Calculated properties

Task: estimate the DFT (r2SCAN) result for Ca2Ir3Al (R-3m).
Answer: density of states at the Fermi level 0.62 per eV per atom

Q: What does DFT (r2SCAN) give for K3CdZn2F9 (P-3m1)?
A: The n(K 3p) per atom summed over filled states is 6.0, the centre of gravity of the occupied K 3p states with respect to the top of the valence band is -11.08 eV, the n(Cd 4d) per atom summed over filled states is 9.9, the centre of gravity of the occupied Cd 4d states with respect to the top of the valence band is -5.63 eV, the n(Zn 3d) per atom summed over filled states is 10 and the centre of gravity of the occupied Zn 3d states with respect to the top of the valence band is -3.17 eV.

Q: What does r2SCAN+rVV10 give for CsCeS2 (R-3m)?
A: The electron eff. mass (ab plane) is 0.75 mₑ and the electron m* (∥ c) is 0.71 mₑ.

Task: estimate the DFT (r2SCAN) result for BaSrZrSnO6 (F-43m).
Answer: ΔE(VB1–VB2) 0.00 eV